DFT results

* Fe2Pt3Pd3 (P4mm), (001) in-plane biaxial strain of -2.25%: PBE theoretical band gap 0.00 eV
* tetragonal barium peroxide: PBE theoretical band gap 2.34 eV
* VSn3S7Se (P3m1): PBEsol theoretical band gap 0.00 eV
* Al2PAs (P3m1), uniaxially strained by +1.5% along [11-20], zero transverse strain: HSEsol theoretical band gap 1.85 eV
* KH2PO3S (Cm), +1% biaxial strain in the (010) plane: GW (G₀W₀@PBE) theoretical band gap 7.31 eV
* In2TeS (Fmmm), uniaxially strained by +1.6% along [001], zero transverse strain: AM05 (remark: doubtful: the gap is so narrow that the bands may be crossed or inverted) theoretical band gap 0.05 eV
* Hf2TiSiO8 (I-4m2), strained +3.6% in shear between [110] and [001]: HSE06 theoretical band gap 5.54 eV
* NbTiSi4 (C2/m): PBE theoretical band gap 0.00 eV
* paraelectric LiNbO3 (R-3c), +3% uniaxial strain along [1-100]: HSE06@PBE theoretical band gap 4.46 eV [expt.: unstrained LiNbO3 (trigonal, R3c): band gap = 4.0 eV]
* Ta3VN4O4 (Cm), at the lattice parameters of Ta3NbN4O4: LDA+U theoretical band gap 1.38 eV
* AgInCr4Se8 (F-43m): PBE theoretical band gap 0.00 eV
* ScTaCl8 (P2), strained +4.5% in shear between [010] and [100]: r²SCANh theoretical band gap 3.04 eV
* GeYSbS4 (I-4m2): PBE theoretical band gap 0.00 eV
* In2O2ClBr (Pmm2), +2.25% shear strain between [100] and [001]: PBE+D3(BJ) theoretical band gap 2.09 eV
* MnCoB2 (Pmn21), +1.6% uniaxial strain along [100]: revPBE theoretical band gap 0.00 eV
* ZrO2 (P42/nmc), +2% uniaxial strain along [110]: HSE06@PBE theoretical band gap 5.89 eV [expt.: unstrained ZrO2 (tetragonal, P42/nmc): band gap = 5.8 eV]